Computed values

compound  symmetry  case  method  remark  highest Γ-point phonon frequency [cm-1]
TaRu₃Ge₂  P4/mmm, no. 123  -1.6% uniaxial strain along [001]  PET-OMat-S (machine-learned potential)  without LO-TO splitting  250
La₂YO₃  P-3m1, no. 164  +2.4% biaxial strain in the (0001) plane  r2SCAN  without LO-TO splitting  366